DFT results

oxygen vacancy near the a-Al2O3/a-SiO2 interface, 0.5 Å into the amorphous SiO2 from interface 1, total charge 0, reaction: the O vacancy + H2 → 2 H on its cations by r2SCAN+rVV10 (remark: one path at one site in one model; not checked against measurements) => Ea (forward) 2.39 eV, Ea,rev 2.73 eV, EFS − EIS -0.35 eV
C2H5 loss from Zn(C2H5)2* to give Zn(C2H5)* and C2H5* on Ir(111) with a pre-existing adlayer of 4.8 C2H5 per nm², 1.03 nm² cell by r2SCAN+rVV10//rev-vdW-DF2 (remark: the same calculation in rev-vdW-DF2 missed its lab check on clean surfaces' barriers) => energy of the activated complex relative to the reactant in the gas phase -0.93 eV, transition-state energy relative to that on the clean surface, both referenced to the gas phase 1.48 eV
LaCl3 (10-10) surface, reaction LaH* + 2 Cl* → La vacancy + LaHCl2(g) at a top La atom (originally bonded to 8 Cl), 1.96 nm² cell by RPBE//r2SCAN+rVV10 (remark: not checked against measurements) => etch product desorption energy 2.78 eV
Br* on Si-terminated TaSi2(10-12) with Cl preadsorbed at a coverage of 3.9 nm⁻², 1.53 nm² cell by rev-vdW-DF2 => Bader net charge Q_ads -0.56 e, work function change upon adsorption, ΔΦ -0.08 eV, maximum harmonic vibrational wavenumber of the adsorbate 158 cm^-1
aqueous conversion of [Y(C2H6O7P2)(H2O)7]⁺ (capped square antiprismatic, singlet, ligand bound by 2 phosphoryl O, protonated at alcohol O and phosphoryl O ×2) to [Y(C2H6O7P2)(H2O)6]⁺ (square antiprismatic, singlet, ligand bound by 2 phosphoryl O, protonated at alcohol O and phosphoryl O ×2), balanced by liquid water; ligand, in any protonation state: 1-hydroxyethane-1,1-diphosphonate by ωB97M-V/SMD//B3LYP-D4 with no outer waters (remark: not checked against measurements) => standard-state Gibbs free energy change (25 °C) -11.8 kJ/mol
O substituting for N at the Σ7 (21-30) twin boundary in WC-type TaN, one solute atom per 0.90 nm² by PBEsol (remark: not checked against measurements; the cut leaves faces that lie above the crystal's plain ones) => ΔW_sep per solute atom (Rice-Wang), solute at the most stable site of either fracture surface, negative for embrittlement -0.87 eV
Ru(0001), with a quarter layer of O in hcp hollows (2×2), Si atom (bonded to 4 I, and to O of the surface) of intact adsorbed SiI4, coverage 0.99 per nm² by PBEsol ΔSCF on r2SCAN+rVV10 geometries (remark: not checked against measurements; at best metastable, as a reacted form is lower) => Si 2p3/2 BE shift from Si with 4 bonded I neighbors in SiI4 vapor (WF of the adsorbate-free surface added) -2.11 eV
H-terminated GaN(0001), neutral P atom on N's site, H on three top atoms in four, 1.05 nm² cell by RPBE//r2SCAN+rVV10 (remark: r2SCAN+rVV10 missed its lab check; includes a rearrangement of the surface) => E_seg(6→4), negative = favourable -0.28 eV
amorphous Ga-Zn oxide (Ga:Zn = 2:1), O atom (bonded to 1 Ga and 2 Zn; 3.81 Å from the defect) at interstitial H (charge -1; as a hydroxyl; nearest metals Ga at 2.4 Å, Zn at 2.5 Å, Zn at 2.6 Å, Zn at 2.6 Å and Ga at 2.7 Å) by LAK on r2SCAN geometries (remark: such values missed their lab check; a learned potential made the glass; metals trap two of the electrons; includes a lasting rearrangement of the glass) => C_Q(¹⁷O) 4.72 MHz
4H-CSi (#186), Mg–Ti defect pair (Mg_Si–Ti_Si), 4H polytype, charge -2, C1 symmetry, local vibrational mode: the 4th highest of 5, mostly of atoms other than the defect's Mg, in a phonon gap by r2SCAN (remark: its lab check passed, but had no case like this) => harmonic isotopic frequency shift on replacing ²⁴Mg with ²⁶Mg at the defect's Mg site -1.6 cm^-1
SiH3N(CH3)2* → N(CH3)2* + SiH3* on Cl-precovered, Si-terminated NiSi2(111) (8.7 Cl/nm²), 1.15 nm² cell by rev-vdW-DF2 (remark: this method missed its lab check on clean surfaces' barriers; the surface itself rearranges; it binds differently on the clean surface; the clean surface's value is doubtful) => transition-state energy relative to that on the clean surface, both referenced to the gas phase 3.18 eV
polar orthorhombic HfO2 (#29), Zr–Zr defect pair (Zr_Hf–Zr_Hf), charge -1, spin 1/2, about C1 symmetry, nucleus: O with 1 Hf at 2.03 Å and 2 Zr at 2.08 to 2.12 Å, 2.12 Å from the atom with the most spin by HSE06 (remark: the electron may be partly the host's own) => ¹⁷O principal hyperfine coupling constant (smallest in magnitude) 1.39 MHz, ¹⁷O principal hyperfine coupling constant (middle by magnitude) 5.39 MHz, largest-magnitude principal value of the ¹⁷O hyperfine tensor 7.17 MHz, core contribution to the ¹⁷O Fermi contact term -0.85 MHz
SiH3(NMe2) adsorbed on bare Ag(111), coverage 0.87 per nm², intact by rev-vdW-DF2 (remark: the same calculation in r2SCAN+rVV10 missed its lab check) => binding energy to the surface (negative if bound) -0.62 eV
AlAs (#216), in uniaxial strain normal to (100), lateral lattice held by r2SCAN => in-plane normal stress along [010] at maximum stress (tension positive) 4.33 GPa, in-plane normal stress component orthogonal to [010] at the stress maximum (positive if tensile) 4.33 GPa, min. Al-As distance at max. stress (neighbors defined at zero strain) 2.78 Å, d_max(Al–As) at peak stress over pairs that are neighbors at zero strain 2.78 Å
bare Pt(111), ordered monolayer of the phosphonic acid C4H11O3P (R-PO(OH)2 → RPO3* + H2, R = butyl), 3.75 molecules per nm², 1 per cell by rev-vdW-DF2 (remark: this kind of calculation missed its lab check) => molecular layer thickness, taken as the vertical distance from the uncoated surface's top atom to the layer's top atom, H not counted 6.6 Å
cubic diamond (C), Ir on a lattice site (Ir_C), net spin 1 μB at charge 0 and 0 μB at charge -1 by r2SCAN (remark: from an extrapolated curve; such barriers missed their lab check, and real ones can be far lower) => classical activation energy for electron capture at charge 0, from the CC diagram 0.09 eV